Task: estimate the r2SCAN+rVV10 result for an unsupported 6-cation-layer Hf0.5Zr0.5O2 (100) slab cleaved from the antipolar Pbca phase (top and bottom each with 1 NH instead of O per 27 Å² cell, alternating atomic layers of Hf and Zr, (hkl) in the 10.0 × 5.2 × 5.1 Å setting) (remark: not checked against measurements).
Answer: average bond distance in metal layer 1 counting inward from the surface (mean of top and bottom) 2.097 angstrom, average bond distance in metal layer 2 counting inward from the surface (mean of top and bottom) 2.112 angstrom and average bond distance in metal layer 3 counting inward from the surface (mean of top and bottom) 2.140 angstrom

Task: estimate the TASK result for an O vacancy near the interface of SiO2 on the ±c polar faces of 4H-SiC (3.1 Å inside the amorphous SiO2 layer from interface 1, which it forms with the Si face ((0001)) of 4H-SiC, at a site with 2 bonds to Si) (remark: one site in one model; the same calculation in HSE06 missed its lab check).
Answer: (+2/0) charge transition level above the VBM of 4H-SiC 0.07 eV

Q: What does transition-state theory on ωB97M-V//r2SCAN+rVV10 give for tricarbonyl(cycloheptatriene)molybdenum adsorbed on a full inhibitor layer of trimethoxy(propyl)silane (bound by Si(nPr)(OMe)3 + H* → SiC5H13O2* + CH4O; 2.8 per nm²), less one molecule per cell, on a-SiO2 with an OH site density of 4.1 sites/nm² (1.45 nm² surface unit cell) (remark: not checked against measurements; one patch of a glass that a learned potential made; the slab has a lower form; with estimated vibrations)?
A: The activation energy of non-dissociative desorption at 250 °C (Arrhenius) is 0.92 eV, the log10 of the rate constant for non-dissociative desorption in s⁻¹ at 150 °C is 7.0, the log10 of the rate constant for non-dissociative desorption in s⁻¹ at 250 °C is 9.1 and the log10 of the rate constant for non-dissociative desorption in s⁻¹ at 350 °C is 10.5.

Task: estimate the ωB97M-V//ωB97X-D3(BJ) result for the pre-reaction complex of the gas-phase protolysis AlCl3 + H2O2 → Al(OOH)Cl2 + HCl (singlet spin state) (remark: not checked against measurements).
Answer: enthalpy relative to the separated reactants at 298 K -103.6 kJ mol⁻¹

Q: What does DFT-r2SCAN give for an O atom (bonded to 2 In, 1 Ga and 1 Zn; 3.77 Å from the defect) at an O vacancy (charge +2; the missing O was bonded to 3 In and 1 Zn; nearest metals In at 2.3 Å, In at 2.7 Å, Zn at 2.7 Å, In at 2.8 Å and In at 3.4 Å) in non-crystalline In–Ga–Zn oxide with [In]:[Ga]:[Zn] = 5:1:3 (remark: such values missed their lab check; a learned potential made the glass; includes a lasting rearrangement of the glass)?
A: The NQCC C_Q for ¹⁷O is 1.50 MHz and the EFG asymmetry parameter η is 0.61.

Task: estimate the r2SCAN-D4//ωB97X-D3(BJ) result for the SeO⁺ + Cl + 2e⁻ channel in electron ionization of gaseous SeOCl (remark: not checked against measurements).
Answer: thermochemical reaction threshold ΔE(0 K) 12.58 eV

Task: estimate the ωB97M-V/SMD//B3LYP-D4 with 12 explicit outer waters result for [Bi(C2H8NO)(OH)(H2O)5]³⁺ dissolved in water (pentagonal bipyramidal, singlet, ligand bound by 1 alcohol OH, protonated at amine N and coordinated alcohol O; ligand, in any protonation state: ethanolamine).
Answer: total intrinsic atomic orbital (IAO) charge on the outer waters 0.59 e

Q: What does r2SCAN + one-dimensional multiphonon theory with HSE06 coupling give for a missing Si atom (VSi) in disilicon dinitride oxide in No. 36 (N↑ − N↓ equivalent to 0 μB at q = 0 and 1 μB at q = -1, higher-lying local minimum at q = -1) (remark: one charge is never the lowest (negative U); other routes probably dominate; such values missed their lab check badly, and real capture can be far faster)?
A: The direct non-radiative multiphonon capture cross-section for holes at 300 K, defect initially in charge state -1 is 2.5e-18 cm².

Q: What does LAK on r2SCAN geometries give for an In atom (neighbours O at 2.10, 2.16, 2.17, 2.19 and 2.22 Å; nearest metal Zn at 2.94 Å; 4.79 Å from the defect) at an O vacancy (charge +1; the missing O was bonded to 3 In and 1 Ga; nearest metals In at 1.6 Å, Ga at 2.0 Å, In at 2.5 Å, In at 2.7 Å and Zn at 3.3 Å) in non-crystalline In–Ga–Zn oxide with [In]:[Ga]:[Zn] = 3:2:1 (remark: a learned potential made the glass; it may ionize in a larger cell; this form is never the stable one in HSE06)?
A: The s-orbital spin population in the atom's PAW sphere is 0.009 electrons, the p contribution to the atom's net spin in its projector augmented-wave (PAW) sphere is 0.001 electrons and the l = 2 spin population in the atom's PAW augmentation sphere is 0.000 electrons.

Task: estimate the PBEsol ΔSCF on r2SCAN+rVV10 geometries result for a C atom (in CH3; bonded to 3 H, and to Si of the surface) of reacted ZnMe2 (split into CH3Zn (on Si) and CH3 (on Si)) on Si(100)-p(2×2) (clean, buckled dimers) (adsorbate coverage of 0.85 per nm²) (remark: not checked against measurements; other products may be lower).
Answer: core-level C 1s binding-energy shift (relative to C bonded to 3 H and Zn in gaseous ZnMe2) -0.54 eV

Task: estimate the DFT-PBEsol result for brookite GeO2 (unstressed) (remark: the same calculation in r2SCAN+rVV10 missed its lab check; the brookite cell's phonons weren't tested).
Answer: energy relative to rutile 172.3 meV per formula unit

Task: estimate the rev-vdW-DF2//r2SCAN+rVV10 result for SiMe4 adsorbed on hydroxylated α-Al2O3(0001), with 15.3 bridging OH per nm² (non-dissociative adsorption, θ = 0.73 nm⁻²) (remark: not checked against measurements).
Answer: adsorption energy (negative if bound) -0.39 eV

Q: What does LAK on r2SCAN geometries give for a Zn atom (bonded to 3 O and 1 H; to 4 O without the defect; 1.73 Å from the defect) at interstitial H (charge -1; as H on metal; nearest metals Zn at 1.7 Å, Zn at 1.7 Å, Zn at 2.6 Å, Zn at 2.8 Å and Zn at 3.3 Å) in amorphous InGaZnO4 (remark: such values missed their lab check; a learned potential made the glass; usually not the lowest form at this charge; includes a lasting rearrangement of the glass)?
A: The ⁶⁷Zn quadrupole coupling constant (C_Q) is 23.8 MHz.

Task: estimate the r2SCAN-D4//ωB97X-D3(BJ) result for gaseous Hf(NH2) (name: amidohafnium) (remark: not checked against measurements).
Answer: vertical ionisation energy (VIE) 6.30 eV and IE_ad 6.21 eV

Q: What does harmonic transition-state theory on optB88-vdW//rev-vdW-DF2 give for the reaction AlBr* → Al* + Br* on Al-terminated Al3Ta(110) (remark: the same calculation in rev-vdW-DF2 missed its lab check on barriers; the saddle is mainly another motion than the bond's breaking)?
A: The lg(k_rev/s⁻¹) at 300 °C, site-normalised, unit coverages is 8.5 and the log10 of the reactive sticking coefficient at 300 °C is 0.0.

Q: What does r2SCAN+rVV10 give for an inhibitor layer of octylphosphonic acid (bound by OctPO3H2 → PC8H18O3* + ½ H2) on clean (110) surface of molybdenum (1.54 nm² surface unit cell, packing density 0.7 molecules/nm²)?
A: The fraction of the surface shadowed by the molecules' van der Waals spheres is 0.39, the diameter of the largest gap in the layer is 7.3 angstrom and the average height of each molecule's highest atom above the surface is 4.8 angstrom.

Task: estimate the DFT-r2SCAN result for polar o-HfO2 with 6.25% of the cations replaced by Ti ((001) film, εxx = εyy = +2%, single SQS cell (Hf30Ti2O64)) (remark: not checked against measurements).
Answer: a-axis lattice constant 5.347 angstrom, b-axis lattice constant 5.111 angstrom and unit-cell edge c 5.002 angstrom

Q: What does rev-vdW-DF2 give for the reaction Rh(EtCp)(chd)(g) + 13 O2(g) → Rh(s) + 13 CO2(g) + 17/2 H2(g) (chd: 1,3-cyclohexadiene) (remark: this method missed its lab check, putting depositions too far uphill)?
A: The electronic energy change of the reaction, ΔE is -50.99 eV, the reaction free energy at 200 °C with each gas at 1 bar is -56.24 eV, the reaction free energy at 300 °C with each gas at 1 bar is -57.08 eV and the reaction free energy at 400 °C with each gas at 1 bar is -57.96 eV.

Q: What does rev-vdW-DF2 give for the reaction SiCH3* + H* → CH4* + Si* on Si-terminated C49-TiSi2(021) (axes a < c < b)?
A: The TS C···Si distance (bond cleavage) is 2.19 angstrom, the C···H distance in the TS geometry (bond making) is 1.38 angstrom, the modulus of the imaginary harmonic frequency of the transition structure on a rigid slab is 1294 1/cm, the net adsorbate charge at the transition state from Bader analysis is -0.10 e and the ΔE_ZPE‡ for the forward reaction is -0.08 eV.

Q: What does transition-state theory on rev-vdW-DF2//r2SCAN+rVV10 give for the reaction Hf(NEtMe)4 → Hf(NEtMe)3* + NEtMe* (Hf(NEtMe)4 = tetrakis(ethylmethylamido)hafnium) on clean (111) surface of platinum (1.07 nm² slab cell, gas phase at 10 Pa) (remark: this method missed its lab check on sticking probabilities; crowded by its periodic images; its electronic state is in doubt; the saddle may be that of another motion)?
A: The decadic logarithm of the rate coefficient in s⁻¹ for reaction out of the adsorbed state at 250 °C is 8.2.

Task: estimate the DFT-r2SCAN result for a substitutional Cu impurity at the Al site (CuAl) in Ti2AlN in No. 194 (remark: not checked against measurements).
Answer: Cu impurity formation energy, referenced to bulk Cu and bulk Al 1.12 eV

Task: estimate the B3LYP-D4/C-PCM result for the third transition state in the aqueous oxidation of the Si-Si bond of Si(OH)3-SiH2OH (a cluster model of silicon) by HO2⁻ (3 further explicit waters, etchant at 1 mol/L, multistep oxidation; at this point: Si-O forms, Si-Si breaks, O-O breaks and H transfer).
Answer: distance between the central Si and the leaving Si 2.446 angstrom and imaginary frequency magnitude 391 1/cm

Q: What does HISS give for interstitial Cl in amorphous In-Ga oxide (In:Ga = 1:1) (at a site where it rests at charge -1 as a chloride ion, with Cl bonded to In at 2.63 Å, In at 2.67 Å, Ga at 2.70 Å, Fermi level at the conduction band minimum, against ½Cl2) (remark: a learned potential made the glass; not checked against measurements; one site in one model)?
A: The defect formation energy, q = -1 is -1.43 eV.

Task: estimate the binary-encounter-Bethe (BEB) theory on Hartree-Fock orbitals with an ωB97M-V threshold result for gaseous GeBrI (name: bromoiodogermylene) (remark: not checked against measurements).
Answer: peak electron-impact total ionization cross section (TICS) 13.0 Å² and electron energy at the peak of the ionisation cross section 55 eV

Q: What does rev-vdW-DF2 give for CCN adsorbed on Ru(0001) (remark: this method missed its lab check)?
A: The reaction energy to form it from the gases CH4, NH3 and H2 is 3.51 eV.

Task: estimate the RPBE//rev-vdW-DF2 result for the reaction Rh(acac)3* → Rh(acac)2* + acac* on Si-terminated MnP-type RhSi(011) (axes b < a < c) precovered with 2.5 N(CH3)2 per nm² (1.58 nm² cell, acac: acetylacetonate) (remark: a lower path may have been missed; any barrier to entering the layer is left out).
Answer: apparent activation energy relative to the gas-phase reactant 3.89 eV

Q: What does DFT-HSE06 give for a Ga atom (bonded to 3 O at 1.78 to 1.95 Å and 1 N at 1.93 Å; bonded to the added N; 4.1 Å into the amorphous InGaZnO4 from the interface) at an O vacancy with added N (charge +2; spin moment 1 μB; 2.6 Å into the amorphous InGaZnO4 from the interface) in a stack of amorphous Al2O3 on amorphous InGaZnO4 (remark: one small model of the interface; includes a wider rearrangement of the stack; atoms move off their sites)?
A: The ground-state intrinsic atomic orbital charge q_IAO of Ga is 0.99 e.

Q: What does DD-RSH-CAM give for a substitutional Fe impurity at the Ba site (FeBa) in rhombohedral BTO?
A: The closest iron–oxygen distance, charge state -2 is 2.05 angstrom and the off-centre displacement of the Fe atom at charge -2 is 1.15 angstrom.

Q: What does harmonic transition-state theory on r2SCAN+rVV10//rev-vdW-DF2 give for hydrogen transfer from CH2CCHC(CH2)O* to the Sc/Si-terminated ScSi(010) surface (c < a < b axis convention) to give CH2C(O)CHCCH* and H* (remark: the same calculation in rev-vdW-DF2 missed its lab check on barriers)?
A: The log10(kf/s⁻¹) at 200 °C is 1.1, the log10(kf/s⁻¹) at 300 °C is 3.1, the log10(kf/s⁻¹) at 400 °C is 4.5 and the lg(k_rev/s⁻¹) at 300 °C, site-normalised, unit coverages is 3.0.

Q: What does RPBE//r2SCAN+rVV10 give for the reaction O(surface) + Cl2(g) → 2 Cl(surface) + 1/2 O2(g) on initially adsorbate-free β-Ga2O3(010) surface in a rearranged configuration, with O atoms replaced at an areal density of 0.7 nm⁻², each by 2 Cl (surface unit cell of 1.37 nm²) (remark: not checked against measurements; a rebuilt layer, which a real surface needn't reach)?
A: The mean energy change of the reaction on going from zero to this coverage is -1.50 eV.

Task: estimate the scalar-relativistic r2SCAN result for a free pair of neutral technetium and tungsten atoms (lowest electronic state found, relative to the separated-atom limit) (remark: not checked against measurements; r2SCAN's free Tc atom has a configuration that isn't the lowest in CCSD(T); lacks spin-orbit coupling, which matters here).
Answer: interatomic potential energy U(r) at r = 1.8 Å -2.560 eV and interatomic potential energy U(r) at r = 2 Å -3.674 eV

Task: estimate the DFT-r2SCAN result for an O atom (bonded to 2 In and 2 Zn; 3.82 Å from the defect) at interstitial H (charge -1; as a hydroxyl; nearest metals In at 2.3 Å, Zn at 2.3 Å, In at 2.4 Å, In at 2.5 Å and In at 2.9 Å) in amorphous ternary oxide containing indium and zinc in a mole ratio of 2 to 1 (remark: not checked against measurements; a learned potential made the glass; it may ionize in a larger cell; metals trap two of the electrons, and in HSE06 such forms are almost never as stable as charge +1; includes a lasting rearrangement of the glass; without the cell's charged background, about 0.2 eV higher per unit of positive charge; with the core hole its sign may differ).
Answer: O 1s binding energy shift in the initial-state approximation, relative to the O mean in the pristine film -0.41 eV and initial-state ΔBE(O 1s) vs. the same atom without the defect -0.13 eV